Formula, Space group, System, Functional, DOS within ~0.2 eV of EF [states/eV per atom]
orthorhombic Ta2WMo2 intermetallic, "Fmm2, no. 42", "(010) face, 4.6 Å film", HSE06 hybrid DFT, 0.885